At the PET-OMat-S+D3(BJ) (machine-learned potential) level, C2N2 in Pbca (-2% biaxial strain in the (001) plane) shows a strain energy per atom of 0.608 meV atom⁻¹ and an average in-plane stress (tensile positive) of -0.263 GPa.

According to r2SCAN meta-GGA, In5AlP5As in P3m1 (on the lattice of In5AlP5Sb) has a mean NN distance of 2.546 Å and an average As-site bond length (4 nearest neighbors) of 2.632 Å.

According to DFT-LDA, CsRb3P2Cl10 in Pmm2 has a formation energy per atom of -1.54 eV per atom.

At the SevenNet-0 (machine-learned potential) level, Mg3PtAg2 in P4/mmm (remark: without LO-TO splitting) shows a highest Γ-point phonon frequency of 281 1/cm.